amorphous Sr0.7Zr0.3O1.3/4H-SiC interface | r²SCAN with hybrid band edges (remark: a learned potential made the glass) | valence-edge offset (barrier for holes): 2.19 eV
IrZr–amorphous Al2O3 interface | r²SCAN with HSE06 band edges (remark: a learned potential made the glass; doubtful) | EF − Ev at the interface: 4.66 eV
Ga3Be–amorphous ZrO2 interface | r²SCAN with HSE06 band edges (remark: a learned potential made the glass; doubtful) | EF − Ev at the interface: 3.98 eV
Bi on amorphous ZrO2 | r²SCAN with HSE06 band edges (remark: a learned potential made the glass; doubtful) | EF − Ev at the interface: 3.56 eV
LaPt–amorphous HfSiO4 interface | r²SCAN with HSE06 band edges (remark: a learned potential made the glass; doubtful) | EF − Ev at the interface: 4.91 eV
amorphous B2Hf2O7/4H-SiC interface | r²SCAN with hybrid band edges (remark: a learned potential made the glass) | valence-edge offset (barrier for holes): 2.45 eV
FePd–amorphous ZrO2 interface | r²SCAN with HSE06 band edges (remark: a learned potential made the glass; doubtful) | EF − Ev at the interface: 3.32 eV
Sc(0001)–Bi2Te3 monolayer interface | r²SCAN+rVV10 with HSE06 band edges (remark: the sheet didn't stay whole; this method failed a lab check: a barrier's change between two contacts, against spectra) | EF − Ev at the interface: 1.26 eV